First-principles data

Crystal  Symmetry  Method  Result
Fe6Ga2B  #189  DFT-r2SCAN  ρ 7.73 g cm⁻³; E_compound − E_competing phases 21 meV per atom; E_coh per atom 4.57 eV per atom; N(E_F) 0.64 per eV per atom
LaTi7O12  #1  r2SCAN+U  enthalpy of formation -3.2 eV per atom